| Compound | Space group | Case | Functional | Remark | a_iso(²⁷Al) [MHz] | Axial part b of the aluminum-27 hyperfine interaction (A∥ = A_iso + 2b) [MHz] |
|---|---|---|---|---|---|---|
| wurtzite AlN | P6_3mc | complex of a substitutional Ga impurity at the Al site and a missing Al atom, charge -1, spin 1, about C1 symmetry, nucleus: Al with 4 N at 1.86 to 1.89 Å, 1.89 Å from the atom with the most spin | DD-PBE0 on HSE06 geometries | the isotropic part lacks core polarization | -12.6 | 0.67 |